DFT results

Compound & Space group & Functional & Enthalpy of formation [eV/atom] \\
\hline
perovskite potassium trifluoromagnesate & Pm3̄m & DFT-PBEsol & -3.29 \\